DFT results

| Formula | Symmetry | System | Functional | Remark | Result |
|---|---|---|---|---|---|
| BaPt2CuAgAu | Cccm | 1 + 1 superlattice | DFT (PBEsol) | - | average DOS within approximately ±0.4 eV of the Fermi level 0.409 states/eV per atom; Hill shear modulus 44.19 GPa; VRH-averaged elastic modulus E 117.2 GPa; largest normal-mode wavenumber at the simulation cell's Brillouin-zone center 213.9 cm-1; ν<sub>VRH</sub> 0.326; longitudinal acoustic velocity (polycrystalline average) 3.659 km s⁻¹ |
| GaBiS | #12 | - | rev-vdW-DF2 | - | calculated band-gap energy 0.00 eV |
| Ti2Co2Ni2GaAl | P-4m2 | - | DFT (r2SCAN) | doubtful: it includes the strain energy of another functional's geometry | formation energy per atom -0.51 eV atom⁻¹ |
| Hf<sub>4</sub>Mo | #12 | - | DFT (r2SCAN) | - | avg. distance from Mo to its 8 NNs 2.896 Å |
| V<sub>2</sub>MnAl | #131 | - | DFT (PBEsol) | - | average DOS within approximately ±0.4 eV of the Fermi level 0.819 states/eV per atom |
| SnMoO<sub>4</sub> | #109 | - | BEEF-vdW | - | calculated band-gap energy 0.00 eV |
| Zn₄TeSSe₂ | P222₁ | 2 + 2 superlattice | DFT (PBEsol) | - | mean atomic volume 22.8 Å³ per atom |
| TiRh<sub>4</sub>ZnCdAl | #99 | superlattice, 2/2 stacking | DFT (r2SCAN) | - | mean atomic volume 14.3 Å³ per atom |